First-principles data

crystal; symmetry; system; functional; relative change in ρ at one-tenth of the assumed scattering rate [%]; paramagnetic PF (DMFT, 600 K) [μW/(cm K²)]; κe(600 K) from paramagnetic DMFT [W/m-K]
Fe3As; Cmcm; double counting: fixed, bands: r2scan, kelvin: 600; r2SCAN+DMFT at 600 K with a fixed double counting; 3; 0.3; 9.8